First-principles data

Calculations on polar orthorhombic ZrO2 (space group 29) with cation-site Gd at 6.25% and compensating O vacancies on 1.56% of the O sublattice ((001) layer biaxially strained by +2%, one Zr30Gd2O63 quasirandom cell, no configurational averaging) with r²SCAN+rVV10 yield an ECN of Gd of 6.9, an average bond length of Gd of 2.342 angstrom, an ECN of Zr of 6.5, an average bond length of Zr of 2.153 angstrom, an ECN of O of 3.3 and an average bond length of O of 2.160 angstrom.

With DFT-r2SCAN, we obtain for F trapped at a vacancy in Mo [Im-3m] (F next to 5 Mo) a ħω_min of the three F normal modes (frozen host) of 24 meV, a second-lowest of the three local vibrational mode energies of F (host atoms fixed) of 24 meV and an energy of the highest of the three local vibrational modes of F in a frozen host lattice of 41 meV.

Calculations on the reaction Fe* + 2 Cl* → Fe vacancy + FeCl2(g) at a top Fe atom (originally bonded to 5 Cl) on FeCl2 (10-14) surface (simulation cell with a 1.50 nm² cross-section parallel to the surface) with RPBE//r²SCAN+rVV10 (remark: not checked against measurements; includes a rearrangement of the surface; its electronic state is in doubt; the vacancy's form may be peculiar to r2SCAN+rVV10) yield a ΔE_des of the etch product of 0.19 eV.

With HSE06 + one-dimensional multiphonon theory, we obtain for Cr at the Si position in 4H-carborundum (Si_k site, net magnetic moment 3 μB when the charge is -1 and 4 μB when it is -2) (remark: such values missed their lab check badly, and real capture can be far faster) an electron trapping cross-section at 300 K, direct multiphonon mechanism, trap charge -1 before capture of 8.1e-18 cm², an electron trapping cross-section at 150 K, direct multiphonon mechanism, trap charge -1 before capture of 2.4e-18 cm², an electron trapping cross-section at 450 K, direct multiphonon mechanism, trap charge -1 before capture of 1.3e-17 cm², a direct multiphonon electron capture coefficient at 300 K for the defect in charge state -1 of 1.6e-10 cm³/s and an activation energy of the electron capture cross-section near 300 K, charge state -1 of 0.04 eV.

Calculations on a free-standing 4 nm thick (111) film of Ir [Fm-3m] (18 atomic layers) with DFT-r2SCAN (remark: this method missed its lab check on elements' work functions) yield a WF of 5.55 eV.

Calculations on tricarbonyl(trimethylenemethane)ruthenium adsorbed on a full inhibitor layer of tris(dimethylamino)(methyl)silane (bound by SiMe(NMe2)3 + H* → SiC5H15N2* + C2H7N; 1.4 per nm²) on a-SiO2 slab with 4.1 surface OH per nm² (cell footprint 1.45 nm²) with HSE06-D3(BJ)//r²SCAN+rVV10 (remark: not checked against measurements; one patch of a glass that a learned potential made; the slab has a lower form) yield a molecular E_ads, negative for exothermic adsorption of -0.69 eV.

Calculations on a Pt atom (bonded to 8 C) of intact adsorbed Pt(MeCp)Me3 on clean CoSi2(111) with the surface stacking sequence Si/Co/Si (areal coverage of 0.91 per square nanometer) with r²SCAN ΔSCF on r²SCAN+rVV10 geometries (remark: not checked against measurements; a charge-transfer final state, so the main line may lie higher; less sure for a transition metal in a compound) yield a core-level Pt 4f7/2 binding-energy shift (relative to Pt bonded to 8 C in gaseous Pt(MeCp)Me3, after adding the adsorbate-free surface's work function) of -0.11 eV and a final-state (screening) part of the Pt 4f7/2 shift (relative to Pt bonded to 8 C in gaseous Pt(MeCp)Me3, after adding the adsorbate-free surface's work function) of -2.10 eV.

Calculations on the etch step (*Si)2(*SiH)Si(NH2) + HF(g) → (*Si)2SiF(NH2) + *SiH2 (HF breaking the Si-Si dimer bond) on Si(100)-2×1 with each dimer capped by one NH2 and one H and all NH2 aligned along one side of the row (computational cell spanning 1.18 nm² in the surface plane) with r²SCAN+rVV10 yield a Si-F distance at the transition state (a bond that the reaction forms) of 2.26 Å, a Si-H distance at the transition state (a bond that the reaction forms) of 1.74 Å, a fluorine–hydrogen separation in the transition state for the bond that breaks of 1.29 angstrom, a TS bond distance of the Si–Si bond cleaved in the reaction of 2.96 angstrom and a lower bound on the magnitude of the TS imaginary frequency of 1001 cm-1.

With optB88-vdW//rev-vdW-DF2, we obtain for the surface dissociation step CH3CH2CH2CH2* + * → CH3CH2CH2CH* + H* on Al/Ir-terminated IrAl(110) (remark: the same calculation in rev-vdW-DF2 missed its lab check) an E_TS − E_IS, with the adsorbed reactant as initial state of 0.68 eV.

Calculations on the aqueous oxidation of the Si-Si bond of SiH3-SiH3 (a cluster model of silicon) by H2O2 with HCl (3 extra waters included explicitly, relative to the preassociated etchant at 1 M, single-step oxidation path) with DLPNO-CCSD(T)/CBS//B3LYP-D4 plus ωB97M-V/SMD solvation (remark: this method missed its lab check; the change with temperature is unreliable) yield a log10 of the Eyring rate constant per bond (s⁻¹) at 80 °C and 1 M preassociated etchant of -8.3.

Calculations on the gas-phase reaction CrO2(OtBu)2 → CrO2(OH)(OtBu) + Me2C=CH2 with r²SCAN-D4//PBE0-D3(BJ) (remark: not checked against measurements) yield a ΔH_298K for the reaction of 86.7 kJ/mol.

Calculations on the reaction O-H* + Ta(NMe2)5 → O-Ta(NMe2)4* + HNMe2 (Ta(NMe2)5 = pentakis(dimethylamido)tantalum) on a-HfO2 slab with 6.7 surface OH per nm² (cell footprint 1.19 nm²) with optB88-vdW//r²SCAN+rVV10 (remark: not checked against measurements; one patch of a glass that a learned potential made) yield an adsorbed-product state energy with respect to the isolated reactants of -1.63 eV, a ΔE_rxn (separated reactants → separated products) of -0.83 eV, a ΔE_rxn (separated reactants → separated products, surface annealed) of -1.47 eV and a desorption energy E_des of the gas-phase product of 0.81 eV.

With ωB97M-V without VV10//ωB97X-D3(BJ), we obtain for gaseous Pt(O2CH)2 (name: bis(formato)platinum) (remark: not checked against measurements) a mean electronic polarisability at zero frequency of 9.99 Å³.

With LAK on r²SCAN geometries, we obtain for an O atom (bonded to 4 In; 2.74 Å from the defect) at interstitial H (charge -1; as a hydroxyl; nearest metals Zn at 2.5 Å, In at 2.5 Å, In at 2.5 Å, In at 2.7 Å and Zn at 2.9 Å) in a-In–Ga–Zn–O with cation ratio In:Ga:Zn = 4:2:3 (remark: such values missed their lab check; a learned potential made the glass; it may ionize in a larger cell; metals trap two of the electrons, and in HSE06 such forms are almost never as stable as charge +1) a ¹⁷O quadrupole coupling constant (C_Q) of -2.08 MHz.

With r²SCAN molecular dynamics, we obtain for one impact of a neutral 25 eV Ar atom on Cl:Si0.5Ge0.5(100)-2×1 with one terminal Cl on each of the two atoms of every dimer (incident along the normal, on a line that passes 1.58 Å from Cl 1.9 Å above the top and 1.82 Å from Si 2.5 Å below the top, slab at 0 K) (remark: not checked against measurements; one trajectory, not a mean) a residual broken-bond count in the slab of 0.00.

Calculations on an added zinc atom in amorphous SiOₓ at x = 1.75 (Fermi energy at midgap) with PBEsol on r²SCAN geometries (remark: not checked against measurements; the glass is a bond-switching model; no lower charge was tried) yield a most stable charge state of 0.00 e.